First-principles data

## Cu1 In1 S1 Se1 in I2$_1$2$_1$2$_1$, orthorhombic, zinc incorporated on the copper sublattice (Zn$_{Cu}$), site fraction 1/8
optB88-vdW results
remark: doubtful: it includes the strain energy of another functional's geometry
energy of substitution: -0.17 eV